Simulation summary

- triclinic F2MnO8P2V (P-1, #2): CAM-B3LYP computed largest spacing between adjacent energy levels near the Fermi level 5.556 eV, computed E_LUMO − E_HOMO 5.556 eV, max. atomic spin moment ms 3.470 Bohr magnetons
- triclinic Pb5S4Se4Sn2Tl (P1, #1), intermediate pair configuration: HSE06 computed largest spacing between adjacent energy levels near the Fermi level 0.662 eV, computed E_LUMO − E_HOMO 0.662 eV
- Ba2TaRuO6 (P4/mmm), neutral H interstitial, 30-atom cell, from the pure elements: SevenNet-0 (machine-learned potential) defect formation enthalpy ΔHf 0.24 eV
- orthorhombic Al2S4Sr (Cccm, #66): r2SCAN enthalpy of formation -1.71 eV atom⁻¹
- hexagonal Au15Pt (P-6m2, #187), neutral gold-site vacancy (site 4 of 5), 32-atom cell, Au-rich growth conditions: PBEsol defect formation enthalpy ΔHf 0.58 eV
- hexagonal Ca3CoIn3Sn2 (P-62m, #189), magnesium-on-tin substitution, 1 out of 6: r2SCAN DOS near EF (about ±0.4 eV) 0.542 states/eV per atom
- In2Si2O7 (C2/m), Rh substituting for Si, 1 in 6: r2SCAN+rVV10 total spin moment per cell 1 Bohr magnetons, max. atomic spin moment ms 0.501 Bohr magnetons
- Sr2PtZn (P21/m), (100) surface, 5.8 Å film: PBEsol vacuum work function 3.01 eV
- tetragonal GeO4Zr (I4_1/amd, #141): r2SCAN elastic stiffness coefficient c44 91.63 GPa, VRH Poisson's ratio 0.314, polycrystalline longitudinal sound velocity 7.895 km s⁻¹, S-wave velocity of the polycrystalline material 4.115 km s⁻¹, θD from elastic constants 602.0 K
- InGaAl3P5 (P1): HSE06 computed largest spacing between adjacent energy levels near the Fermi level 2.062 eV, computed E_LUMO − E_HOMO 2.062 eV
- cubic F6GeK2: PBEsol enthalpy of formation -2.78 eV atom⁻¹; vs measured: F6GeK2 (P-3m1): formation enthalpy -2603 kJ/mol (298 K)
- Sn4Sb3Te (Cmmm): HSE03 DOS near EF (about ±0.4 eV) 0.431 states/eV per atom
- orthorhombic MoNb3Ta2 (Amm2, #38): r2SCAN mean bond length at the Ta site for 8-fold coordination 2.850 Å
- monoclinic ordered NbMo0.75W0.25B (Cm, #8): PET-MAD-S 1.6 (machine-learned potential) Hill shear modulus 157.7 GPa, modulus of elasticity (Hill average) 380.0 GPa, Γ-point frequency of the computational cell's topmost phonon branch 613.2 cm^-1, ΔE_mix vs. Cmcm NbMoB and Cmcm NbWB -0.446 meV/atom, VRH Poisson's ratio 0.205, polycrystalline longitudinal sound velocity 6.669 km s⁻¹
- KNaPdSe2 (Cmc21), Al substituting for Pd, 1 in 6: PBEsol+DMFT maximum PM-phase persistent d-shell moment 0.176 Bohr magnetons, largest instantaneous d-shell magnetic moment 0.778 Bohr magnetons
- tetragonal AgBiMg (P4/nmm, #129), germanium-on-bismuth substitution, 1 out of 8: LDA (remark: doubtful: it includes the strain energy of another functional's geometry) ΔE_sub 0.18 eV
- Pd2B (Pnnm), N substituting for B, 1 in 8: PBEsol DOS near EF (about ±0.4 eV) 0.270 states/eV per atom
- (100) tetragonal FrNa2S4Sb surface (I-42m, #121), 7.3 Å thick layer: HISS IP 6.80 eV
- BiSb2GaTe6 (Cm), sheet, 1 layer: rVV10 IP 5.06 eV
- (110) ZB InP surface, 14.5 Å thick layer: HSE06 computed minimum direct band gap 1.731 eV; vs measured: bulk InP (cubic (-43m), F-43m): band gap 1.35 eV
- (11-20) rhombohedral AlCuSe2 surface (R3m, #160), 11.9 Å thick layer: rMS-RPBEl electron affinity 4.01 eV
- Ca2Ni3GaSi4 (C222), Co substituting for Ni (4-fold site), 1 in 9: r2SCAN ΔE_sub 0.63 eV
- trigonal Bi2PY3 (P-3m1, #164), neutral yttrium-site vacancy (next to 3 Bi and 3 P), pure-element reservoirs, 24-atom supercell: r2SCAN defect formation enthalpy ΔHf 4.88 eV
- PdPt2Te6, thin (11-20)-oriented layer, thickness ≈ 10 Å, indexed as {10-10} in the underlying hexagonal cell, Se substituted for the outermost Te: r2SCAN DOS near EF (about ±0.2 eV) 0.433 states/eV per atom